First-principles data

1. rhombohedral VTi2C2 (#166): HSE06 hybrid DFT formation energy -0.8 eV/atom
2. trigonal AlIn5P4As2 (#156): r2SCAN+D3(BJ) formation energy -0.4 eV/atom
3. hexagonal Sn2ZnCuBa2 (#187): rSCAN (remark: doubtful: it includes the strain energy of another functional's geometry) formation energy -0.5 eV/atom
4. rhombohedral BiAlCdSe (#160): DFT-LDA formation energy -0.3 eV/atom
5. orthorhombic PbTiZrO2 (#63): GGA-PBEsol (remark: doubtful) formation energy -2.0 eV/atom
6. orthorhombic Ni2Ru3 (#65): AM05 (remark: doubtful: it includes the strain energy of another functional's geometry) formation energy 0.2 eV/atom
7. Ta3AsP2 (P-6m2): mBEEF formation energy -0.8 eV/atom
8. trigonal TiWSe3Te (#156): HSE06+D3(BJ) formation energy -0.7 eV/atom